Pb3SnGe2P6 [P31m] by DFT (LDA) (remark: doubtful: the cell and its end members may not have kept one structure) => alloy formation enthalpy from the P3m1 parent compounds PbSnP2 and PbGeP2 -4.575 meV per atom